Measurements on TiO2 (rutile, P42/mnm) find a formation enthalpy of -225.7 kcal/mol. titanium dioxide [Pnma] was studied in DFT-PBEsol, where its ΔH$_{f}$ equals -3.1 eV atom⁻¹.

Within DFT-PBE, a wurtzite indium antimonide(11$\bar{2}$0) slab (4.7 Å film) is found to have a mean distance to the closest neighbouring atom of 2.820 Å, a z$_{max}$ − z$_{min}$ of the slab's atomic positions of 2.948 Å and a shortest interatomic distance of 2.820 Å.